Computed values

formula; space group; case; theory; result
In₂Cu₂Pd₃; R-3m, #166; +1% (0001) biaxial strain, out-of-plane dimension fixed; DFT-r2SCAN; "mean nearest-neighbour distance 2.600 Å; minimum first-shell coordination distance d_min of In 2.643 Å; first-shell In bond distance (max.) 3.376 Å"
Ag2MnSiSSe3; Cm; -; PBEsol+SOC; net magnetic moment μ 0.6 Bohr magnetons per atom
potassium metathiosilicate (K₂SiS₃); C2/m, #12; -; DFT-PBEsol; cell volume per atom 27 Å^3/atom
lithium disulfide (LiS); P6₃/mmc, #194; -; PET-OMat-S (machine-learned potential); cell volume per atom 16 Å^3/atom
Pd₅YCdAsP; P4mm, #99; -; r2SCAN-L; near-Fermi-level density of states (DOS, window half-width ≈ 0.2 eV) 0.262 states/eV per atom
Al₂FeV₃C₂; P3m1, #156; biaxially strained by +2% in the (0001) plane; DFT (LDA); net magnetic moment μ 0.2 Bohr magnetons per atom
Ni₂Co₃Mn₃; Immm, #71; biaxially strained by +1% in the (100) plane; DFT-PBEsol; "near-Fermi-level density of states (DOS, window half-width ≈ 0.2 eV) 1.105 states/eV per atom; spin polarisation of the electronic states near the Fermi level 29.56 %; largest local spin magnetic moment μ_spin 2.692 μ_B; E(ε) − E(0) 0.739 meV per atom; mean in-plane stress σ_∥ (positive = tensile) 1.071 GPa"
MgCo2AsP; Fmm2; Fmm2 order; DFT-r2SCAN; "near-Fermi-level density of states (DOS, window half-width ≈ 0.4 eV) 0.386 states/eV per atom; spin polarisation of the electronic states near the Fermi level 18.04 %; largest local spin magnetic moment μ_spin 0.671 μ_B"